Computed values

| Compound | System | Method | Remark | Initial-state Ga 1s core-level shift (CLS) from the mean Ga binding energy in the defect-free film [eV] | ΔE$_B$(Ga 1s, initial state) with respect to the same site in the defect-free cell [eV] |
|---|---|---|---|---|---|
| low-density amorphous InGaZnO$_4$ (4.75 g/cm³) | Ga atom (bonded to 4 O; to 5 O without the defect; 2.00 Å from the defect) at an O vacancy (charge +2; the missing O was bonded to 1 In and 2 Ga; nearest metals Ga at 1.9 Å, Ga at 2.0 Å, In at 2.4 Å, Ga at 3.3 Å and Ga at 3.5 Å) | DFT (r2SCAN) | not checked against measurements; a learned potential made the glass; without the cell's charged background, about 0.2 eV higher per unit of positive charge; with the core hole its sign may differ | 0.48 | 0.62 |